Calculations on a (010)-oriented MnRhSb6 surface (No. 12) with r2SCAN yield a work function φ of 4.69 eV.
With r2SCAN, we obtain for a (10-1)-oriented Ti5Os surface (No. 12) a work function φ of 3.35 eV.
Calculations on a (111)-oriented Hf2ZnSb3 surface (No. 115) with r2SCAN yield a work function φ of 4.47 eV.
Calculations on a (111)-oriented V3Zn surface (No. 223) with r2SCAN yield a work function φ of 4.02 eV.
Calculations on the (02-21) surface of Hf3MoZn2 (P-3m1) with r2SCAN yield a work function φ of 3.52 eV.
With r2SCAN, we obtain for the (111) surface of OsAl (Pm-3m) a work function φ of 4.91 eV.
With r2SCAN, we obtain for a (211)-oriented CaNi4P2 surface (No. 136) (spin polarization neglected) a work function φ of 3.88 eV.
With r2SCAN, we obtain for the (100) surface of HgCr2O4 (Fd-3m) a work function φ of 5.11 eV.
With r2SCAN, we obtain for a (001)-oriented K5Bi2Sb2 surface (No. 12) a work function φ of 2.24 eV.
Calculations on a (112)-oriented TaNi5Cu2 surface (No. 139) (spin polarization neglected) with r2SCAN yield a work function φ of 4.65 eV.
With r2SCAN, we obtain for a (211)-oriented CaIrIn4 surface (No. 51) a work function φ of 4.02 eV.
Calculations on a (314)-oriented Sc3TaRu4 surface (No. 139) with r2SCAN yield a work function φ of 3.62 eV.
Calculations on a (111)-oriented ScHfRh2 surface (No. 225) with r2SCAN yield a work function φ of 3.30 eV.
With r2SCAN, we obtain for a (211)-oriented Nb3Al2C surface (No. 213) a work function φ of 3.78 eV.
With r2SCAN+rVV10, we obtain for the (010) surface of SrPd2Bi2 (P21/m) a work function φ of 3.98 eV.
With r2SCAN+rVV10, we obtain for a (10-1)-oriented SnSe3 surface (No. 11) a work function φ of 4.20 eV.
Calculations on a (40-1)-oriented Ta4CN surface (No. 12) with r2SCAN yield a work function φ of 3.84 eV.
With r2SCAN, we obtain for a (111)-oriented OsIr3 surface (No. 221) a work function φ of 5.44 eV.
With r2SCAN+rVV10, we obtain for a (101)-oriented In4AsSe3 surface (No. 139) a work function φ of 4.19 eV.
Calculations on a (001)-oriented SnIrTe surface (No. 14) with r2SCAN yield a work function φ of 4.79 eV.
With r2SCAN, we obtain for a (116)-oriented Fe9ZnGe2 surface (No. 139) a work function φ of 4.70 eV.
With r2SCAN, we obtain for a (113)-oriented Y2NiIn8 surface (No. 123) (spin polarization neglected) a work function φ of 4.07 eV.
Calculations on a (1-21)-oriented Na13Cd2 surface (No. 2) with r2SCAN+rVV10 yield a work function φ of 2.88 eV.
With r2SCAN, we obtain for a (111)-oriented L12 LuGa3 surface a work function φ of 4.16 eV.
Calculations on a (21-30)-oriented Sc2Fe3Al surface (No. 194) with r2SCAN yield a work function φ of 3.65 eV.
Calculations on the (001) surface of Ti3Te2 (I4/mmm) with r2SCAN+D4 yield a work function φ of 4.10 eV.
With r2SCAN, we obtain for a (013)-oriented TaNiGe surface (No. 62) (spin polarization neglected) a work function φ of 4.46 eV.
With r2SCAN, we obtain for a (111)-oriented Pt6B surface (No. 15) a work function φ of 5.51 eV.
Calculations on a (110)-oriented Fe2CoSn3 surface (No. 65) with r2SCAN yield a work function φ of 4.30 eV.
With r2SCAN, we obtain for a (170)-oriented Zr2CuGe4 surface (No. 63) a work function φ of 4.31 eV.
With r2SCAN, we obtain for a (02-21)-oriented V6Mo surface (No. 148) a work function φ of 4.01 eV.
With r2SCAN, we obtain for a (110)-oriented Y2Ge5 surface (No. 59) a work function φ of 3.76 eV.